DFT results

Task: estimate the DFT-r2SCAN result for a (201)-oriented surface of monoclinic Ag2PdO3 [C2/m].
Answer: ionization potential (IP) 5.0 eV

Task: estimate the DFT-r2SCAN result for a (001)-oriented surface of tetragonal CeBiNSe2 [P4/nmm].
Answer: ionization potential (IP) 5.3 eV